First-principles data

Q: What does DFT-r2SCAN give for cubic NbMnFeGa [P-43m] (on the lattice of VMnFeGa) (remark: doubtful: a control may not isolate what it is meant to, or may not be quite as described)?
A: The mean distance to the nearest neighbour is 2.510 Å and the mean distance from the Nb site to its 8 nearest neighbours is 2.521 Å.

Task: estimate the MACE-MPA-0 (machine-learned potential) result for trigonal MgCdZn4O6 [P3] (+3% biaxial strain in the (0001) plane).
Answer: volume 13.4 Å³ per atom

Task: estimate the DFT-PBEsol result for tetragonal Mn2NiPd [P4/nmm] (remark: not the ground state).
Answer: calculated band gap 0.00 eV

Q: What does DFT-r2SCAN give for Hf2SnGeO8 [Pmmm]?
A: The hole mass (harmonic mean over directions) is 1.691 m_e and the energy relative to the Immm order is 12.02 meV/atom.